formula; space group; case; method; remark; result
ZB gallium(III) arsenide; -; interstitial Ir atom, M_tot = 2 μ_B at q = +1, M_tot = 1 μ_B at q = 0, metastable state at q = +1; DD-r2SCAN; "the spin is unsure; such values missed their lab check"; emission linewidth at 0 K for electron capture by the +1 charge state 0.08 eV
the gas-phase dissociative electron attachment e⁻ + GeF3(OH) → GeF2(OH)⁻ + F; -; -; PBE0-D3(BJ)//ωB97X-D3(BJ); not checked against measurements; 0 K thermochemical threshold energy 1.94 eV
Si27C18O45H54 model of porous organosilicate glass (SiCOH) with two methyls for every three silicon atoms; -; one CO molecule, at the limiting aperture of a single model cell, centered 3.03 Å from the closest atom of the undeformed glass, with a nearest contact of 2.97 Å from diffusant O to network H; transition-state theory on r2SCAN+rVV10; "not checked against measurements; the glass is a bond-switching model; the gas only turns or shifts at the saddle; the top is approximate, as no saddle converged; uncertain by an order of magnitude or more; a real film may be far more permeable"; "log10(P in mol/m/s/Pa) for the given cell, dilute-gas regime, 25 °C -12.0; log10(P in mol/m/s/Pa) for the given cell, dilute-gas regime, 200 °C -12.4; log10(P in mol/m/s/Pa) for the given cell, dilute-gas regime, 400 °C -12.6"
wurtzite ZnO; P63mc; Be on Zn's site, neutral, 1e20 defects/cm³; PBEsol (partly with r2SCAN force constants) + T-matrix and Boltzmann transport; "the same calculation in r2SCAN missed its lab check; the longest shear waves are probably too slow"; "mean phonon-defect scattering rate at 0.5 THz (mass perturbation only) 0.0091 ns⁻¹; mean phonon-defect scattering rate at 1 THz (mass perturbation only) 0.13 ns⁻¹"
amorphous SiO2 with 4.1 OH per nm²; -; Si2H6 adsorbed, 1.45 nm² cell; rev-vdW-DF2//r2SCAN+rVV10; "not checked against measurements; one patch of a glass that a learned potential made; the slab has a lower form"; molecular ΔE_ads (negative for binding) -0.51 eV
Si0.5Ge0.5(100) with OH on each dimer's Si and H on its Ge, on alternate sides of the row, with adsorbed ZrCl4; -; molecular adsorption, coverage 0.82 nm⁻²; r2SCAN+rVV10; one random arrangement of the alloy; "distortion energy of the surface on adsorption 0.16 eV; ΔE_def of the adsorbate 0.33 eV; interaction energy (E_int) of the distorted fragments, adsorbate and surface -1.70 eV; nonlocal correlation contribution to the adsorption energy (dispersion) -0.39 eV; zero-point energy change upon adsorption (ΔZPE) 0.02 eV; highest harmonic vibrational frequency of the adsorbate 397 cm-1"
amorphous HfO2 surface bearing 6.7 OH groups per nm²; -; reaction O-H* + SiMe3(NMe2) → O-SiMe3* + HNMe2 (first ligand exchange), surface supercell of 1.19 nm²; r2SCAN+rVV10; "one patch of a glass that a learned potential made; the saddle covers only part of the step"; "q_Bader of the reacting O atom at the TS -1.39 e; q_Bader of the reacting H atom at the TS 0.46 e; q_Bader of the reacting Si atom at the TS 2.95 e; q_Bader of the reacting N atom at the TS -1.29 e"
(001)Si/HfSiO4 structure; -; "Hf atom (bonded to 7 O at 1.98 to 2.32 Å; 7.1 Å into the amorphous HfSiO4 from the interface) in a stack"; HSE06 ΔSCF; "atoms' shifts narrowly missed their lab check; one small model of the interface; a final state kept from drawing electrons into an empty level; the frozen core made Hf's shifts 21% too large in test molecules"; EB − ⟨EB⟩ for Hf 4f (average taken inside the amorphous HfSiO4) -0.02 eV
amorphous 3:1:2 indium-gallium-zinc oxide; -; "In atom (neighbours O at 2.05, 2.13, 2.19 and 2.26 Å; H at 1.82 Å; nearest metal In at 3.03 Å; 1.82 Å from the defect) at an O vacancy holding one H (charge +1; as H on metal; the missing O was bonded to 3 In and 1 Ga; nearest metals In at 2.0 Å, In at 2.2 Å, In at 2.3 Å, Ga at 2.8 Å and Zn at 3.2 Å)"; r2SCAN meta-GGA; "not checked against measurements; a learned potential made the glass; without the cell's charged background, about 0.2 eV higher per unit of positive charge; with the core hole its sign may differ"; "ΔEB(In 1s, initial state) with respect to the pristine-film In average 0.70 eV; In 1s BE shift (initial state only, same atom, defective minus pristine) 0.29 eV"
amorphous Si2N2O; -; reaction Si-O + HBr → Si-Br + H-O of one molecule with one Si-O bond, at one 1.6 Å bond picked as typical, with the attacked Si bonded to 3 O and 1 N, and the leaving O to 2 Si at an angle of 145° to the bond, at the transition state; r2SCAN+rVV10; "a learned potential made the glass; other bonds change too; the attacked bond doesn't fully break"; "Bader effective charge of the Si being attacked 3.21 e; partial charge (Bader) on the leaving O -1.50 e; Bader charge of the molecule-derived Br -0.69 e; Bader charge of the transferred hydrogen 0.61 e"
Sn_Ir in Ir(100) (site depth 3.8 Å); -; -; rev-vdW-DF2; the real surface reconstructs, unlike this one; "height h of Sn above the top atoms of the bare surface -3.75 Å; distance of Sn from the ideal lattice position 0.02 Å; Sn–Ir nearest-neighbour distance 2.77 Å; partial charge on Sn from Bader analysis 1.02 e; largest atomic displacement in the host lattice 0.08 Å"
hydroxylated β-Ga2O3(010), with 5.8 terminal OH and 5.8 bridging OH per nm², after adsorbing 1.5 HF per nm²; -; removal of one surface atom as H2O(g), 1.37 nm² cell; HSE06//r2SCAN+rVV10; "not checked against measurements; an upper bound"; ΔE_rem (minimum over sites found, any ligands supplied by the surface) 0.74 eV
bare W(110); -; bis(cyclopentadienyl)dihydridomolybdenum adsorbed, 1.13 nm² cell; transition-state theory on optB88-vdW//r2SCAN+rVV10; "not checked against measurements; the adsorbed molecule has a nearly broken bond"; "Arrhenius Ea for molecular desorption at 250 °C 4.69 eV; log10 of the molecular desorption rate constant in s⁻¹ at 150 °C -37.4; log10 of the molecular desorption rate constant in s⁻¹ at 250 °C -26.7; log10 of the molecular desorption rate constant in s⁻¹ at 350 °C -19.5; log10 of the molecular desorption rate constant in s⁻¹ at 450 °C -14.3"
reaction Rh(CH2CHCH2)(CO)2(g) + 17/4 O2(g) → Rh(s) + 3 CO2(g) + 2 CO(g) + 5/2 H2O(g); -; -; rev-vdW-DF2; this method missed its lab check, putting depositions too far uphill; "ΔEel for the reaction -16.84 eV; free energy of reaction, ΔGr, at 200 °C and a partial pressure of 1 bar for each gas -18.09 eV; free energy of reaction, ΔGr, at 300 °C and a partial pressure of 1 bar for each gas -18.36 eV; free energy of reaction, ΔGr, at 400 °C and a partial pressure of 1 bar for each gas -18.63 eV"
transition state of the gas-phase protolysis CoCp2 + HI → CoCpI + CpH; -; doublet path, step 2 of 2; ωB97X-D3(BJ); -; "magnitude of the imaginary vibrational frequency 53 cm-1; sum of Hirshfeld charges on the atoms of the first reactant 0.59 e; spin density summed over the first reactant's atoms 0.96"
SiClCH2CHCH2* → CH2CHCH2* + SiCl* step on the Si-terminated PtSi(011) surface, indexed with b < a < c; -; -; rev-vdW-DF2; not checked against measurements; ΔE_rxn (species adsorbed separately) 0.27 eV
gaseous HCNH; -; name: iminomethyl radical; ωB97M-V//ωB97X-D3(BJ); -; "adiabatic ionisation potential (AIP) 7.03 eV; adiabatic electron affinity 0.42 eV"
aqueous cleavage of the Si-N bond of Si(NH2)2(OH)-NHSiH3 (a cluster model of silicon nitride) by water (helped by acetic acid); -; 1 M etchant, 3 more waters treated explicitly, associative channel; r2SCAN-D4/SMD//B3LYP-D4; this method missed its lab check; ΔG of the product complex vs. separated reactants (25 °C) -92.4 kJ mol⁻¹
gas-phase reaction Hf(OMe)4 + HF → HfF(OMe)3 + MeOH; -; -; PBE0-D3(BJ); "not checked against measurements; the reactants first form a complex; the barrier from the reactants' complex may be much higher"; "ΔH‡ (298 K), one step, relative to separated reactants -42.7 kJ mol⁻¹; entropy of the transition state relative to the separated reactants at 298 K and 1 bar, single step -132 J/(mol K)"
H atom transfer from adsorbed CH3C(CH2)NCHC to the Si-terminated CoSi2(111) surface, leaving CH3C(CH)NCHC*; -; -; r2SCAN+rVV10//rev-vdW-DF2; not checked against measurements; ΔE_rxn (species adsorbed separately) -0.43 eV
NH2NH(a) → NH2N(a) + H(a) on the Mo(321) facet; -; -; non-spin-polarized r2SCAN+rVV10//rev-vdW-DF2 in VASP; "the same calculation in rev-vdW-DF2 missed its lab check; these minima needn't be the lowest"; "forward barrier height from the neighbouring reactant-side minimum to the transition state 0.796 eV; barrier of the reverse reaction from the nearest minimum on the product side of the transition state 0.995 eV"
Cu2O(100) with 5.6 bridging OH per nm² (a model of copper's native oxide); -; "reaction [C4H12NSi]* + Ru(tmm)(CO)3 → [C4H12NSi]Ru(tmm)(CO)2* + CO (Ru(tmm)(CO)3 = tricarbonyl(trimethylenemethane)ruthenium) at a full inhibitor layer of bis(dimethylamino)dimethylsilane (bound by SiMe2(NMe2)2 + H* → SiC4H12N* + C2H7N; 1.4 per nm²), less one molecule per cell,, 1.43 nm² cell"; r2SCAN+rVV10; "not checked against measurements; an unconfirmed saddle"; "apparent barrier (transition state vs. separated reactants) 1.48 eV; activation barrier relative to the adsorbed state 2.26 eV"
amorphous InGaZnO4; -; "In atom (with a share of the trapped electrons; neighbours O at 2.10, 2.14, 2.17 and 2.38 Å; nearest metal In at 2.80 Å; 2.7 Å from the defect) at interstitial H (charge -1; as a hydroxyl; nearest metals Zn at 2.2 Å, Ga at 2.4 Å, Ga at 2.6 Å, In at 2.7 Å and Ga at 3.1 Å)"; r2SCAN meta-GGA; "a learned potential made the glass; the structure isn't a minimum in HSE06; metals trap two of the electrons, and in HSE06 such forms are almost never as stable as charge +1; includes a lasting rearrangement of the glass"; increase in s-electron count within the atomic sphere relative to the same atom without the defect 0.09
coherent Ir(111)/Ru(0001) interface doped with Cl; -; one impurity atom per 0.77 nm², near-coincidence match of 1:1 surface cells, in-plane rotation 0°, misfit accommodated by straining the ruthenium 0.5% and 0.5%; r2SCAN meta-GGA; "not checked against measurements; an idealized interface, with no sites tried inside the Ru"; E_seg at the most favorable segregation site, relative to a substitutional site in bulk Ir (negative if bound) -0.70 eV
La,Al-codoped polar orthorhombic (Pca2_1) HfO2 with La on 6.25% and Al on 6.25% of the cation sites and compensating vacancies on 3.12% of the O sites; -; no applied stress, random alloy modelled by one Hf28La2Al2O62 SQS, single-domain, axis convention: 1 the longest axis, 3 parallel to P on the fluorite-referenced branch; DFT-LDA; "not checked against measurements; the polar phase is strongly distorted"; "elastic tensor component C44 64 GPa; elastic tensor component C55 59 GPa; elastic tensor component C66 84 GPa"
gaseous MoO2Cl(NEt2); -; name: chloro(diethylamido)dioxomolybdenum; ωB97M-V//ωB97X-D3(BJ); not checked against measurements; "IE_v 9.40 eV; electron affinity (vertical) 0.81 eV; adiabatic electron affinity 1.79 eV; vertical detachment energy of the anion 2.79 eV"
Al (aluminium); Fm-3m, #225; impurity-diffusion jump of one rhodium atom into a neighboring aluminum vacancy, jump vector (0, 0.5, 0.5) in fractional coordinates, jump length 2.83 Å; RPBE; not checked against measurements; migration barrier 1.17 eV
bare (-111) surface of monoclinic ZrO2; -; "O atom (bonded to C, and to Zr of the surface; O-C 1.27 Å, O-surface Zr 2.20 Å) of intact adsorbed Mo(CO)6, 0.75 nm⁻² coverage"; r2SCAN ΔSCF on r2SCAN+rVV10 geometries; not checked against measurements; "core-level O 1s binding-energy shift (relative to O bonded to C in gaseous hexacarbonylmolybdenum) -3.60 eV; initial-state part of the O 1s shift (relative to O bonded to C in gaseous hexacarbonylmolybdenum) -2.40 eV; final-state (screening) part of the O 1s shift (relative to O bonded to C in gaseous hexacarbonylmolybdenum) -1.20 eV"
single Ni atom adsorbed on monolayer 1T-SnS2; -; with any surface reaction taken into account; DFT (PBEsol); "the same calculation in r2SCAN+rVV10 missed its lab check; it reacts with the surface, and a lower structure may well be missing"; binding energy relative to the free atom (positive = bound) 5.24 eV
clean NiAl(110); -; "surface Ni atom (bonded to 6 Al and 4 Ni, and to O of the adsorbate; 0.2 Å below the adsorbate-free surface's top heavy atom) beside reacted CO2 (split into O (on Al and Ni) and CO (on Ni)), 1.08 nm⁻² coverage"; r2SCAN+rVV10; other products may be lower; "shortest Ni–Al bond length 2.40 Å; Ni-Al bond length (max) 2.60 Å; minimum Ni–Ni bond length 2.67 Å; d_max(Ni–Ni) 2.93 Å; nickel–oxygen bond distance to the adsorbate 1.96 Å"
V_O defect in the interface region of a-Al2O3 on a-InGaZnO4; -; 2.5 Å into the amorphous InGaZnO4 from interface 2, total charge +2, reaction: H in the O vacancy + H on a nearby anion → the vacancy + H2; r2SCAN + harmonic transition-state theory; "one path at one site in one model; an end point may not be fully relaxed; only H's modes are counted; no tunnelling; not checked against measurements"; "KIE (kH/kD) of the reverse reaction at 125 °C 1.9; KIE (kH/kD) of the reverse reaction at 400 °C 1.9"
hydroxylated α-Al2O3(0001) (15.3 bridging OH per nm²) with adsorbed SbI3; -; molecular adsorption, coverage 0.73 nm⁻²; r2SCAN+rVV10; not checked against measurements; binding energy to the surface (negative if bound) -1.24 eV